Computed values

PBE run on Zr3CN2 (Immm), +2% uniaxial strain along [001], other dimensions held finished: density of electronic states g(E) within roughly 0.2 eV on either side of the Fermi level = 0.289 states/eV per atom, strain energy Es = 6.919 meV per atom, longitudinal stress in uniaxial tension (+) or compression (−) = 8.401 GPa
LDA run on Cd6S2SeTe3 (Cm, monoclinic), +2% biaxial strain parallel to (001) finished: CBM effective mass = 0.06 m_0
PBEsol run on Pb3S2Se (P-3m1, trigonal) finished: wavenumber of the lowest-lying optical phonon at the Brillouin zone centre (negative if imaginary) = 45.40 cm^-1
PBE run on ZnMn2Te4 (Fd-3m, cubic) finished: density of electronic states g(E) within roughly 0.4 eV on either side of the Fermi level = 0.479 states/eV per atom, spin polarization P close to the Fermi level = 41.68 %, largest atomic spin magnetic moment = 3.682 Bohr magnetons
PBE run on NiPt (Pm-3m) (remark: doubtful: it includes the strain energy of another functional's geometry) finished: energy relative to the CuPt-type phase = 46.31 meV per atom
PBE+D3(BJ) run on InBP2 (R3, rhombohedral) finished: enthalpy of formation = 0.24 eV per atom
SevenNet-l3i5 (machine-learned potential) run on Sc2CaHfO6 (R3) finished: c44 = 65.64 GPa, Voigt-Reuss-Hill Poisson ratio ν_VRH = 0.303, polycrystalline longitudinal sound velocity = 6.752 km s⁻¹, polycrystalline transverse sound velocity = 3.588 km s⁻¹, Debye temperature derived from elastic moduli = 511.1 K
HSE06 run on cubic NaTaO3 (Pm-3m), +3% uniaxial strain along [001] finished: calculated VBM–CBM gap = 3.51 eV; vs expt.: unstrained NaTaO3 (perovskite, Pnma): band gap = 4.0 eV (approximate)
PBE run on V6BC3 (P-3m1) finished: largest atomic spin magnetic moment = 0.000 Bohr magnetons
PBE run on NiCo5Pd2 (P3m1, trigonal), biaxially strained by +3% in the (0001) plane, cell otherwise fixed finished: density of electronic states g(E) within roughly 0.2 eV on either side of the Fermi level = 1.002 states/eV per atom, spin polarization P close to the Fermi level = -63.63 %, largest atomic spin magnetic moment = 1.803 Bohr magnetons
HSE06@PBE run on In2GaAlO6 (Cm, monoclinic), uniaxial [100] strain of +2.4% finished: calculated VBM–CBM gap = 2.83 eV
PBE run on fcc Cu finished: crystallographic density Dx = 8.874 g/cm^3, average nearest-neighbor distance ⟨dNN⟩ = 2.562 Å, lattice parameter a = 3.623 Å, mean bond length between the Cu site and its 12 nearest neighbours = 2.562 Å; vs expt.: density = 8900 kg/m³ (300 K), a = 3.61 Å (cubic)
r2SCAN run on NbRh (Pmma), +2% uniaxial strain along [010] finished: maximum first-shell Nb–neighbour separation r_max = 2.991 Å, average lateral strain = -0.618 %
PBEsol run on HgAg6Cl8 (Fm-3m, cubic) finished: calculated VBM–CBM gap = 0.76 eV
WC run on GeSe, sheet finished: directional harmonic mean hole mass ⟨1/mh*⟩⁻¹ = 0.208 m_0
PBE run on Al3PAs2 (Imm2), -1% uniaxial strain along [100] finished: average volume per atom = 22.5 Å^3/atom
PBEsol run on LaAlO3 (Imma, orthorhombic) (remark: doubtful) finished: directional harmonic mean hole mass ⟨1/mh*⟩⁻¹ = 1.536 m_0
PBEsol run on δ-WN (P-6m2), +1.5% biaxial strain in the (0001) plane finished: density of electronic states g(E) within roughly 0.2 eV on either side of the Fermi level = 0.493 states/eV per atom, average Fermi velocity = 7.172 10⁵ m/s, strain energy Es = 9.039 meV per atom, average in-plane normal stress (+ tensile, − compressive) = 9.522 GPa
PBE+U run on EuB2TiO6 (R-3) finished: largest atomic spin magnetic moment = 6.710 Bohr magnetons
PBEsol run on HgZnSSe (P3m1, trigonal), -0.5% biaxial strain parallel to (11-20) finished: average volume per atom = 23.7 Å^3/atom
HSE03 run on ScAlP2 (P3m1, trigonal) finished: calculated VBM–CBM gap = 2.31 eV
r2SCAN+rVV10 run on 2H-MoTe2 (P63/mmc), +1.5% uniaxial strain along [11-20] finished: strain energy Es = 1.936 meV per atom, longitudinal stress in uniaxial tension (+) or compression (−) = 1.652 GPa
PBEsol run on Ba2PbHfO6 (Fm-3m) finished: calculated VBM–CBM gap = 2.34 eV
PET-MAD-S 1.6 (machine-learned potential) run on W2Co2CuAl3 (Pmmm, orthorhombic), at a pressure of 8 GPa finished: average volume per atom = 12.7 Å^3/atom